DFT results

Within r2SCAN meta-GGA, Mg2AlNbO6 in Pna21 is found to have a volume per atom of 10.7 Å³/atom.
CaCu3O4 in Cmmm was studied in r²SCAN+U+rVV10, where its formation enthalpy equals -1.38 eV/atom.
MgMn4Ge3 in P4/nmm was studied in r2SCAN meta-GGA, where its maximum magnetic moment on an individual atom equals 4.23 Bohr magnetons, its saturation magnetisation μ_0M_s equals 0.00 T, its absolute value of the spin polarization at E_F equals 0.00 % and its FM stabilisation energy against the most favourable competing order equals -56 meV per magnetic atom.
The (01-12) surface of AgInSe2 in P3m1 was studied in r²SCAN+rVV10, where its surface formation energy equals 0.42 J/m^2.
Within r²SCAN+U, NaFe3Pt2O9 in No. 167 is found to have a volume per atom of 11.1 Å³/atom.
Pd2InF7 in No. 2 was studied in r2SCAN meta-GGA (remark: the magnetic order is undecided), where its net spin moment equals 0.05 μB per atom.
Hf5Fe2Cu in No. 8 was studied in r2SCAN meta-GGA, where its volume per atom equals 17.8 Å³/atom.
The (211) surface of PrCd3 in Fm-3m was studied in r2SCAN meta-GGA, where its electron work function equals 3.50 eV.
Mg3Pt5F24 in R-3 was studied in r2SCAN meta-GGA, where its formation enthalpy equals -2.14 eV/atom.
Within r²SCAN+rVV10, Ti2Ni3As4 in No. 156 is found to have a volume per atom of 15.3 Å³/atom.
Within r2SCAN meta-GGA, MnFe5B3 in C2/m is found to have a maximum magnetic moment on an individual atom of 2.95 Bohr magnetons, a saturation magnetisation μ_0M_s of 1.95 T, an absolute value of the spin polarization at E_F of 36 % and a FM stabilisation energy against the most favourable competing order of 18 meV per magnetic atom.
Within HSE06 fit to orders, Tb2Tc2O7 in No. 227 (transition: Néel) is found to have a Néel temperature in the mean-field approximation from a fit to HSE06 energies of magnetic configurations of 48 K and a paramagnetic Curie temperature θ_p by energy-mapping analysis with HSE06 of -179 K.
BiScO2 in No. 166 was studied in r²SCAN+rVV10, where its calculated VBM–CBM gap equals 0.00 eV.
ScNi3H in No. 221 was studied in r2SCAN meta-GGA, where its D_calc equals 7.20 g/cm³, its energy above the convex hull of competing phases equals 49 meV atom⁻¹ and its cohesive energy equals 4.41 eV/atom.
Within r2SCAN meta-GGA, SrHfPtAu2 in No. 47 is found to have a D_calc of 12.93 g/cm³, an energy above the convex hull of competing phases of 222 meV atom⁻¹, a cohesive energy of 4.88 eV/atom and a DOS at the Fermi level of 0.39 per eV per atom.
Ti4FeCoRh4Sn4 in No. 111 (j: 0.65, double counting: fixed, bands: r2scan, kelvin: 600) was studied in r²SCAN+DMFT at 600 K with J = 0.65 eV and a fixed double counting, where its DMFT magnetic-ion character of the band-edge states (lesser of the two edge values, 0 if there is no gap or a broad band defines it) equals 0.00 %.
Mn2TiO6 in No. 136 was studied in a test of r²SCAN+U's magnetic order (no splitting calculated) (remark: not an altermagnet), where its average altermagnetic spin splitting (HSE06) equals 0.000 eV.
Within r2SCAN meta-GGA, WNF in P63cm is found to have a D_calc of 10.23 g/cm³, an energy above the convex hull of competing phases of 77 meV atom⁻¹, a cohesive energy of 5.91 eV/atom and a DOS at the Fermi level of 0.04 per eV per atom.
ZrV2O5 in P21/c was studied in HSE06 hybrid DFT, where its calculated VBM–CBM gap equals 2.28 eV.
Within the RPA on a reaction (on r²SCAN's orbitals), Na4LiH5 in No. 71 is found to have a ΔE_RPA for H2 evolution of 1.15 eV per molecule.
Zr2Nb4Mn7 in R-3m was studied in r2SCAN meta-GGA, where its maximum magnetic moment on an individual atom equals 3.28 Bohr magnetons, its saturation magnetisation μ_0M_s equals 0.00 T and its absolute value of the spin polarization at E_F equals 0.00 %.
GeTcO4 in No. 65 was studied in HSE06 hybrid DFT, where its calculated VBM–CBM gap equals 2.65 eV.
Gd2RuO5 in C2 was studied in r2SCAN meta-GGA, where its calculated direct gap E_g^dir equals 1.21 eV.
Within r2SCAN meta-GGA, Y3AcAu4Sn4 in No. 215 is found to have a formation enthalpy of -0.91 eV/atom.